Calculated properties

Formula & Space group & Case & Method & Substitution energy [eV] \\
\hline
Mg$_3$Y$_3$AgCuZn & #143 & Sn atom occupying a Zn lattice site, site fraction 1/6 & hybrid DFT (HSE06) & -1.32 \\